AgLa₅S₈ (space group I-4) by r²SCAN => formation energy -2.24 eV/atom
Ti3VMo (space group R3m) by r²SCAN => formation energy -0.05 eV/atom
CdHg₂S₃ (space group Cmc2₁) by r2SCAN+rVV10 => formation energy -0.39 eV/atom
Sc3Ir4Zn (space group P4/mmm) by r²SCAN => formation energy -0.91 eV/atom
CoScGe₃ (space group Cmmm) by r²SCAN => formation energy -0.38 eV/atom
BiNa₃O₄ (space group P2/c) by r²SCAN => formation energy -1.54 eV/atom; vs expt.: formation enthalpy -288 kcal/mol (298 K)
PtMgO₃ (space group R3c) by r²SCAN => formation energy -1.57 eV/atom
In₃Te₂ (space group R-3m) by r2SCAN+rVV10 => formation energy -0.34 eV/atom
C₄HN₅ (space group P2₁/c) by r2SCAN+D4 => formation energy 0.39 eV/atom
Ba3(PO4)2 (space group R-3m) by HSE => formation energy -3.01 eV/atom; vs expt.: formation enthalpy -998 kcal/mol (298 K)
ordered Hf₀.₇₅Ti₀.₂₅C (space group Cmmm) by r²SCAN => formation energy -1.02 eV/atom
BiLi₂Te₃ (space group P-1) by r²SCAN => formation energy -0.63 eV/atom